With r²SCAN, we obtain for Zr₃Cu₂Al₇ [R3̄m] an average volume per atom of 16 Å³ per atom.

Calculations on EuNiB₃O₇ [Cmme] with r2SCAN+U yield a Eu 5d projected DOS at the Fermi level (states/eV per Eu atom) of 0.008, a Eu 4f projected DOS at the Fermi level (states/eV per Eu atom) of 1.75, a Ni 3d projected DOS at the Fermi level (states/eV per Ni atom) of 0.18, a B 2p projected DOS at the Fermi level (states/eV per B atom) of 0.003 and an O 2p projected DOS at the Fermi level (states/eV per O atom) of 0.088.

Calculations on ordered Hf₀.₈₇₅Zr₀.₁₂₅O₂ [I4̄m2] with r²SCAN yield an electron density-of-states effective mass of 1.8 m_0, an effective density of states in the conduction band at 300 K of 6.1e+19 cm⁻³, an energy difference between the first and second conduction bands of 0.00 eV, a hole mass of 2.0 m_0, a hole density-of-states effective mass of 7.4 m_0 and an effective DOS Nv (T = 300 K) of 5.1e+20 cm⁻³.

With HSE06 + spin-orbit coupling, we obtain for BaZn(CO₃)F₂ [P6₃/m] an electron effective mass m* of 0.54 m_0.

With r2SCAN+rVV10, we obtain for PbTe₂ [I4/mcm] an average volume per atom of 33 Å³ per atom.

With r2SCAN+rVV10, we obtain for Ba₂PtAuN [P4/mmm] an elastic constant C11 of 104 GPa, an elastic constant C12 of 28.9 GPa, an elastic constant C13 of 40.5 GPa, an elastic constant C33 of 246 GPa, an elastic constant C44 of 21.4 GPa and an elastic constant C66 of 19.2 GPa.

Calculations on FeCu₃Al₄ [P4/mmm] with r²SCAN yield an average volume per atom of 13 Å³ per atom.

Calculations on SrMg₂Au₂ [P4/mmm] with r²SCAN yield a hyperbolic bandwidth of 0.00 eV and a mean interband ε″ (800–2500 nm) of 32.

Calculations on SrZn₁₂ [I4/mmm] with r²SCAN yield a Sr 4d projected DOS at the Fermi level (states/eV per Sr atom) of 0.62 and a Zn 3d projected DOS at the Fermi level (states/eV per Zn atom) of 0.005.

With r²SCAN, we obtain for ScCo₈ [I4/mmm] an unscreened Drude ħω_p of 4.31 eV, a lowest principal unscreened plasma frequency of 4.12 eV, an energy of the lowest-lying plasmon of 12.05 eV, a plasmonic figure of merit −ε′/ε″ at 633 nm of 0.26, an αs (opaque sample) of 35 % and a VLT (10 nm film) of 19 %.

Calculations on ZnCo₂SbO₆ [P1] with r2SCAN+U yield a splitting between the top valence band and the next same-spin band of 0.29 eV.

Calculations on Pd₃Sn₂Ge [P2₁/m] with r²SCAN yield an average QTAIM atomic volume of Pd of 18.6 Å3, an average QTAIM atomic volume of Sn of 19.5 Å3 and an average QTAIM atomic volume of Ge of 15.6 Å3.

With r²SCAN, we obtain for Sr₂InSn [P4/mmm] an interband part of Im ε(ω) at a photon energy of 0.5 eV of 78, an interband part of Im ε(ω) at a photon energy of 0.75 eV of 30, an interband part of Im ε(ω) at a photon energy of 1 eV of 16, an interband part of Im ε(ω) at a photon energy of 1.25 eV of 15, an interband part of Im ε(ω) at a photon energy of 1.5 eV of 16 and an interband part of Im ε(ω) at a photon energy of 2 eV of 7.7.

Calculations on Sr2IrPdGa4 [Amm2] with r²SCAN yield a reflection dip wavelength λ_dip of 430 nm and a minimum reflectance of the dip of 37 %.

With r²SCAN, we obtain for BaMg₆Sn₂ [P4/mmm] a colour parameter L* of 86, a redness (a*) of -1, a CIELAB b* of 2 and a C*ab of 2.

With r²SCAN, we obtain for SrRh₂Ge₂ [I4/mmm] a formation energy from the elements of -0.8 eV/atom.

Calculations on Y₅AsTe₅ [C2/m] with r2SCAN+rVV10 yield a shear modulus of 35.5 GPa, a Young's modulus of 88.0 GPa, a Poisson's ratio of 0.24, a crystal density of 5.77 g cm⁻³, a B of 55.9 GPa and a universal elastic anisotropy index of 1.2.

With r²SCAN, we obtain for Rb₂IrO₂F₄ [C2/m] a formation energy from the elements of -2.0 eV/atom.

Calculations on SrRh₄Si₃ [P4/mmm] with r²SCAN yield an unscreened Drude ħω_p of 4.25 eV, an energy of the lowest-lying plasmon of 17.05 eV, a plasmonic figure of merit −ε′/ε″ at 633 nm of 0.02, an αs (opaque sample) of 44 %, a VLT (10 nm film) of 28 % and a hyperbolic bandwidth of 0.00 eV.

With r²SCAN, we obtain for HfMnSi [I4/mmm] an average volume per atom of 15 Å³ per atom.

Calculations on Y₆Bi₂Sb₃Te [C2/m] with r2SCAN+rVV10 yield an average volume per atom of 30 Å³ per atom.

Calculations on AmZnSbO [P4/nmm] with r²SCAN yield a magnitude of ms(Am) with SOC of 5.40 μB and a total spin mag. moment incl. SO coupling of 6.08 μB per formula unit.

Calculations on SrCaMg [I4mm] with r²SCAN yield an absorption cross section per unit volume of a small sphere in water from 400 to 700 nm of 54 μm²/μm³ and an absorption cross section per unit volume of a small sphere in water from 700 to 1350 nm of 6.1 μm²/μm³.

Calculations on U₆Ni [I4/mcm] with r²SCAN yield a formation energy from the elements of 0.0 eV/atom.